DFT results

Within r2SCAN+rVV10, monoclinic PbSnS2 in P2_1/m, monoclinic is found to have a density of 6.39 g/cm³, an energy above competing phases of 15 meV/atom and a cohesive energy of 3.76 eV/atom. When PbSnS2 (teallite, GeS type, Pnma) is measured, the density is 6.501 g/cm³ (298 K, X-ray diffraction).
Within r2SCAN+U, orthorhombic Cs4BiFeO6 in Pmmn, orthorhombic is found to have a bulk modulus of 45 GPa.
Within r²SCAN, rhombohedral MgPtO3 in R-3, rhombohedral is found to have a bulk modulus of 177 GPa.
Cs2CdGeTe4 in I-42m was studied in r2SCAN+rVV10, where its density equals 5.28 g/cm³, its energy above competing phases equals -2 meV/atom and its cohesive energy equals 2.88 eV/atom.